GaAl2Sb3 in P3m1 | DFT (r2SCAN) | computed band gap: 0.85 eV